HfO2(-111) (monoclinic, hydroxylated, 2.3 terminal OH nm⁻² + 2.3 bridging OH nm⁻²), surface Hf atom (bonded to 6 O, and to Cl of the adsorbate; 1.9 Å below the adsorbate-free surface's top heavy atom) beside intact adsorbed HCl, adsorbed at a surface density of 0.76 × 10¹⁴ per cm² by HSE06 ΔSCF on r2SCAN+rVV10 geometries (remark: its lab check passed, but had no case like this; at best metastable, as a reacted form is lower; less sure for a transition metal in a compound) → Hf 4f7/2 binding energy shift relative to the substrate peak 0.24 eV
SiO2 (amorphous, 4.1 surface OH per nm²), Hf atom (in Cl2Hf; bonded to 2 Cl, and to 2 O of the surface) of the adsorbed product of the step O-H* + O-HfCl3* → (O)2HfCl2* + HCl (earlier: HfCl4 binds at O-H and loses Cl as HCl), adsorbed at a surface density of 0.69 × 10¹⁴ per cm² by r2SCAN ΔSCF on r2SCAN+rVV10 geometries (remark: not checked against measurements; one small patch, and a learned potential made the glass; the surface is metastable, as it has a lower form; the product may have lower forms; less sure for a transition metal in a compound) → Hf 4f7/2 core-level shift with respect to Hf bound to 4 Cl atoms in gaseous HfCl4 -0.95 eV, Hf 4f7/2 BE shift, initial-state part (reference: Hf bonded to 4 Cl in gas-phase HfCl4) -0.53 eV, final-state component ΔE_final of the Hf 4f7/2 shift from Hf bonded to 4 Cl in HfCl4 gas -0.42 eV